Calculated properties

- gaseous SiF(OCH3)2(CH2CH2CH3): ωB97X-D3(BJ) total dipole moment 1.25 D